First-principles data

1. Ra2Cu2VF12 (No. 2): r2SCAN+U effective hole mass along a direction 14° from the a axis 16 m_0, effective mass of holes in a direction inclined at 12° to [01−1] 33 m_0
2. K3Tl(SeO4)2 (No. 164): DFT-r2SCAN in-plane (ab) hole effective mass 2.6 m_0, effective mass of holes in the c direction 14 m_0
3. YMgInCl6 (No. 163): r2SCAN+rVV10 in-plane (ab) hole effective mass 1.3 m_0, effective mass of holes in the c direction 0.70 m_0
4. Y3Ga5TiO14 (P321): DFT-r2SCAN in-plane (ab) hole effective mass 23 m_0, effective mass of holes in the c direction 1.1 m_0
5. RbMnAsO (No. 26): DFT-r2SCAN effective mass of holes in the c direction 0.28 m_0, effective mass of holes in the a direction 5.5 m_0, b-axis hole mass mh,b 6.6 m_0
6. YAgS2 (No. 10): DFT-r2SCAN b-axis hole mass mh,b 0.47 m_0, effective hole mass along a direction 9° from the a axis 0.67 m_0, hole eff. mass (9° from ab-plane normal) 1.9 m_0
7. K2SiSe3 (No. 12): r2SCAN+rVV10 b-axis hole mass mh,b 1.4 m_0, hole eff. mass (8° from ab-plane normal) 1.6 m_0, effective hole mass along a direction 8° from the a axis 3.6 m_0
8. BaNiS2 (No. 63): DFT-r2SCAN effective mass of holes in the c direction 1.1 m_0, effective mass of holes in the a direction 5.9 m_0
9. LaAgBr4 (C2/m): r2SCAN+rVV10 b-axis hole mass mh,b 0.64 m_0, effective hole mass along a direction 8° from the a axis 2.2 m_0, hole eff. mass (8° from ab-plane normal) 8.5 m_0
10. K3PtO2 (Pnnm): DFT-r2SCAN b-axis hole mass mh,b 12 m_0, effective mass of holes in the a direction 37 m_0
11. BaMoF6 (No. 2): r2SCAN+U effective mass of holes in a direction inclined at 21° to [111] 16 m_0, effective mass of holes in a direction inclined at 15° to [10−1] 21 m_0, effective hole mass along a direction 19 degrees from the crystallographic b axis 48 m_0
12. C7H10N2O2 (P-1): r2SCAN+rVV10 effective hole mass along a direction 14° from the a axis 3.8 m_0, hole eff. mass (7° from ab-plane normal) 17 m_0, effective hole mass along a direction 12 degrees from the crystallographic b axis 21 m_0